Computed values

the Gd-Pt-Hg-Ga compound Gd4PtHg2Ga (space group Pmmm) (-1.5% uniaxial strain along [010]) was studied in r2SCAN (remark: without LO-TO splitting), where its ω_max(Γ) equals 147 cm-1.

Within TASK, Ge7 Pb3 Sn6 (space group Pm) is found to have a near-Fermi-level density of states (DOS, window half-width ≈ 0.4 eV) of 0.129 states/eV per atom.

W2VCo2Si4 (tungsten vanadium cobalt silicide) (space group P3m1) was studied in optB86b-vdW, where its near-Fermi-level density of states (DOS, window half-width ≈ 0.2 eV) equals 0.304 states/eV per atom.

Within r2SCAN, the Rh-Co-Ag-Au compound RhCo3Ag3Au (space group P-4m2) (on the lattice of RhCo3Ag3Cu) (remark: doubtful: it relaxed to a cell whose proportions differ from the given one's by over 8%) is found to have a reflectance at 589 nm of 63.96 %, a refractive index at a wavelength of 589 nm of 2.202, a k (589 nm) of 3.767, a refractive index at a wavelength of 193 nm of 1.311 and a k (193 nm) of 1.449.

Within LDA, the La-Pt-Hg compound La2Pt3Hg3 (space group Amm2) (-1.6% biaxial strain in the (001) plane) is found to have a near-Fermi-level density of states (DOS, window half-width ≈ 0.2 eV) of 0.500 states/eV per atom.

Within r2SCAN, BaNiPdP4 (space group I-4m2) (-1% uniaxial strain along [100]) is found to have a near-Fermi-level density of states (DOS, window half-width ≈ 0.2 eV) of 0.339 states/eV per atom, a strain energy per atom of -0.212 meV atom⁻¹ and a uniaxial stress (+ tensile, − compressive) of 0.143 GPa.

Within LDA, LaInAl2O6 (space group R32) is found to have a volume of 10.2 A^3/atom.

Within LDA, Li3VO4 (lithium vanadium oxide) (space group P2/c) (-1% uniaxial strain along [010]) is found to have a hole conductivity effective mass (directional harmonic mean) of 1.374 m_e.

C11H20N2O3 (space group P1) was studied in vdW-DF (remark: doubtful: it includes the strain energy of another functional's geometry), where its formation enthalpy equals -0.35 eV per atom.

CaGa2Bi2 (space group P63/mmc) was studied in LDA, where its near-Fermi-level density of states (DOS, window half-width ≈ 0.2 eV) equals 0.074 states/eV per atom.

Within PBEsol, the Ta-Cu compound TaCu (space group P4/mmm) is found to have a near-Fermi-level density of states (DOS, window half-width ≈ 0.2 eV) of 0.848 states/eV per atom and an avg. Fermi velocity v_F of 4.951 10⁵ m/s.

Ti3Mo2Ru5 (space group P4/mmm) was studied in OFR2 (remark: doubtful: it includes the strain energy of another functional's geometry), where its formation enthalpy equals -0.36 eV per atom.